First-principles data

compound & case & theory & remark & mixing enthalpy ΔH$_{mix}$ with respect to Sn$_{3}$ZnO$_{4}$ and Sn$_{3}$MgO$_{4}$ in the same 2D structure [meV per atom] \\
\hline
Sn6MgZnO8 & sheet & DFT (r2SCAN) & doubtful: it includes the strain energy of another functional's geometry & 0.603 \\